First-principles data

Task: estimate the r2SCAN result for CsZr₁₀O₄N₈ [P2₁/m, #11].
Answer: mean surface energy of the equilibrium shape 0.58 J/m², share of the equilibrium shape on its main form of face 75 %, flatness of the equilibrium shape 5.81, elongation of the equilibrium shape 1, sphericity of the equilibrium shape 0.57 and formation energy of a 5 nm particle -2.200 eV per atom

Task: estimate the HSE06 result for Sr₁₁CaSi₄Se₁₀ [P2₁/m, #11].
Answer: computed band gap 1.57 eV